First-principles data

* V2Ni in Fmmm: r2SCAN-L energy of formation -0.1 eV/atom
* Au<sub>3</sub>InSb<sub>2</sub> in #139, +5.4% [100]/[001] shear strain: vdW-DF3-opt2 density of states within about 0.2 eV of the Fermi level 0.424 states/eV per atom
* ordered In<sub>0.25</sub>Ga<sub>0.75</sub>P in #156, biaxially strained by -1.2% in the (10-10) plane: r²SCAN lattice constant c 12.82 Å, density 4.381 g/cm³, mean distance to the nearest neighbour 2.366 Å, shortest distance from Ga to its first shell of neighbours 2.335 Å, longest distance from Ga to its first shell of neighbours 2.390 Å, strain normal to the (10-10) plane 0.717 %
* InGa2NAs2 in Imm2, +2.25% shear strain between [100] and [001]: mBEEF density of states within about 0.2 eV of the Fermi level 0.044 states/eV per atom